Task: estimate the DD-RSH-CAM with spin-orbit coupling result for ZnZrCl6 in P-31c.
Answer: calculated energy band gap 6.26 eV

Task: estimate the r²SCAN+rVV10 result for hexagonal KHgSb in P63/mmc.
Answer: volume 33.4 A^3/atom

Task: estimate the DFT-r2SCAN result for Pr2Ga2Ge in Immm (remark: 4f moments left out).
Answer: highest magnetic moment on any atom 0.13 μB, μ_0M_s 0.07 T, magnitude of the spin polarization at the Fermi level 3 % and lowest energy among non-FM spin configurations, referenced to FM 23 meV per magnetic atom

Q: What does BSE on r²SCAN give for tetragonal SrSeO4 in I41/a?
A: The oxygen K-edge XANES linear dichroic signal is 0.91 Mb and the redshift of the first oxygen K-edge peak from the conduction band onset by the Bethe-Salpeter equation is 3.2 eV.

Q: What does DFT-r2SCAN give for monoclinic La2IrGa in P21/m?
A: The magnetic moment per atom is 0.00 μB per atom.

Q: What does Boltzmann equation in r²SCAN give for zinc-blende AlSb?
A: The coherence fraction κC/(κP + κC) at 300 K from r2SCAN BTE calculations is 0.41 %, the κL,max/κL,min at 300 K (r2SCAN, BTE) is 1.00, the minimum principal component of κph(300 K) from the BTE at the r²SCAN level is 61.35 W/m-K, the mean fractional phonon linewidth at T = 300 K from r²SCAN Boltzmann transport calculations is 0.17 % and the isotropic average of the lattice thermal conductivity at 300 K at the r2SCAN level is 61.35 W/m-K.
Experimentally, AlSb (F-43m) has a thermal conductivity of 60 W/(m K) (298 K, undoped).

Task: estimate the r²SCAN+rVV10 result for rhombohedral Bi2MgTe4 in R-3m.
Answer: magnetic moment per atom 0.00 μB per atom

Q: What does r²SCAN, at 300 K with vibrations give for monoclinic ZnSb4O9 in P2/c?
A: The phonon-corrected volume V at 300 K from the r2SCAN meta-GGA is 13.35 A^3/atom.

Task: estimate the DFT-r2SCAN result for hexagonal Sc6FeTe2 (21-30) in P-62m.
Answer: surface energy 0.93 J/m2

Task: estimate the r²SCAN with the gap of HSE06, with independent particles result for orthorhombic BaSi2 in Pnma.
Answer: largest principal static electronic refractive index n(0) 3.40 and E0 (Wemple-DiDomenico model) 3.0 eV

Task: estimate the r²SCAN+U result for monoclinic SrMnGe2O6 in C2/c.
Answer: volume 13.1 A^3/atom

Q: What does DFT-r2SCAN give for monoclinic CaPd3Si2 (201) in C2/m?
A: The E_vac − EF is 3.02 eV.

Task: estimate the Boltzmann equation in the hybrid HSE06 result for orthorhombic TlMoO2(PO4) in Fddd.
Answer: HSE06-BTE average phonon linewidth normalized by frequency at 300 K 9.40 %

Q: What does r²SCAN+U, for its lowest face give for orthorhombic FePtO4 in Cmmm?
A: The E_surf is 0.59 J/m2 and the work function is 6.93 eV.

Task: estimate the r²SCAN, from the Fermi surface result for HoCoSi2 in Cmcm.
Answer: mean plasma frequency 4.73 eV

Q: What does DD-RSH-CAM with spin-orbit coupling give for monoclinic SrMg3GeN4 in Cm?
A: The calculated Eg^dir − Eg (DD-RSH-CAM) is 0.02 eV.

Task: estimate the r²SCAN, for the best-conducting or the mean polarisation result for tetragonal Hf3P in P42/n (remark: above a zero of ε1 at 0.96 eV that is too damped to count).
Answer: lowest plasmon energy for the electric field along the most conductive direction or averaged over directions 19.19 eV

Task: estimate the r²SCAN+rVV10 result for monoclinic ordered MgSiAs1.5P0.5 in C2.
Answer: B0 70 GPa

Q: What does DFT-HSE06 give for orthorhombic CaSc2O4 in Cmce?
A: The calculated energy band gap is 4.97 eV.

Q: What does HSE06+D3 give for rhombohedral KSeH in R3m?
A: The heat of formation is -0.81 eV/atom.
Experiment gives KSeH (R-3m) a formation enthalpy of -150 kJ/mol, or -0.518 eV/atom.

Q: What does DFT-HSE06 give for tetragonal PtSnO4 in I41md?
A: The calculated energy band gap is 2.68 eV.

Task: estimate the DFT-r2SCAN result for orthorhombic BaNb2O6 in Pbam.
Answer: κL along a at 300 K (BTE, r2SCAN) 2.32 W/m-K, lattice thermal conductivity along the b axis at 300 K (BTE, r2SCAN) 2.04 W/m-K, κL along c at 300 K (r2SCAN-BTE) 7.36 W/m-K, phonon mean free path at which the normalized cumulative κL reaches 0.5 (BTE with r2SCAN, T = 300 K) 6.4 nm, isotopically pure average lattice thermal conductivity at 300 K (r2SCAN, BTE) 3.92 W/m-K and four-phonon scattering rate of heat-carrying phonons normalized to their total rate at 300 K (Boltzmann equation, r2SCAN functional) 8.1 %

Task: estimate the DFT-r2SCAN result for hexagonal Sc2Cu3Si in P63/mmc.
Answer: magnetic moment per atom 0.00 μB per atom

Q: What does DFT-PBEsol give for monoclinic Al2Ge2O7 in C2/c?
A: The shear modulus μ is 60 GPa and the E is 153 GPa.

Task: estimate the r²SCAN+rVV10 result for orthorhombic Na2PdP (110) in Cmcm.
Answer: E_vac − EF 2.73 eV

Q: What does r²SCAN+rVV10 give for RbAuTe2 in P4/mbm?
A: The calculated energy band gap is 0.96 eV.

Task: estimate the r²SCAN's bands fitted to HSE06's (with spin-orbit coupling) result for chalcopyrite BeGeP2.
Answer: Eg of the adopted band structure in HSE06 with spin-orbit interaction 1.48 eV

Task: estimate the DFT-HSE06 result for tetragonal MgGa2Te4 in I-4.
Answer: calculated smallest direct gap 2.43 eV

Q: What does Boltzmann equation in r²SCAN, with S's mass set to 79 give for TbCuOS in P4/nmm (temperature: 300, mass of: S, mass: 79.0)?
A: The r²SCAN BTE mode-averaged phonon linewidth normalized by frequency at 300 K with mass substitution on one element is 12.93 %.

Q: What does DFT-r2SCAN give for cubic Ag2Mg2F7 (111) in Fd-3m?
A: The surface energy is 0.50 J/m2.

Task: estimate the DFT-r2SCAN result for cubic Fe13Ge3 in Pm-3m.
Answer: highest magnetic moment on any atom 2.89 μB, μ_0M_s 2.02 T, magnitude of the spin polarization at the Fermi level 48 % and lowest energy among non-FM spin configurations, referenced to FM 101 meV per magnetic atom

Task: estimate the r²SCAN+U, with HSE06's ε∞ result for LiNiPO4 in Pnma.
Answer: static dielectric constant 7.2
Experiment gives it a static permittivity of 5.18 (ceramic, microwave frequency, sintered at 825 C, over 95% dense).